First-principles data

At the transition-state theory on HSE06-D3(BJ)//r2SCAN+rVV10 level, the reaction [C2H3O2]* + MoO2Br2 → Br* + [C2H3O2]MoO2Br at a full inhibitor layer of acetic acid (bound by AcOH + OH* → C2H3O2* + H2O; 3.4 per nm²), less one molecule per cell, on amorphous SiO2 surface bearing 4.1 OH groups per nm² (1.45 nm² supercell, gas pressure 10 Pa) (remark: not checked against measurements; one patch of a glass that a learned potential made; the slab has a lower form; with estimated vibrations) shows a log10 of the net rate per site in s⁻¹, ignoring competing reactions (250 °C) of -10.1, a log10 of the net rate per site in s⁻¹, ignoring competing reactions (400 °C) of -8.0 and a log10 of the net rate per site in s⁻¹, ignoring competing reactions (550 °C) of -6.7.

According to HSE06 on r2SCAN geometries, an In atom (bonded to 6 O; 2.50 Å from the defect) at an O vacancy holding two H (charge +2; as one H on metal and a hydroxyl; the missing O was bonded to 2 Ga and 1 Zn; nearest metals Ga at 2.0 Å, Zn at 2.1 Å, Ga at 2.5 Å, Ga at 3.1 Å and In at 3.4 Å) in amorphous InGaZnO4 (remark: such values missed their lab check, which had only other elements; a learned potential made the glass) has a quadrupole coupling C_Q of ¹¹⁵In of 130 MHz.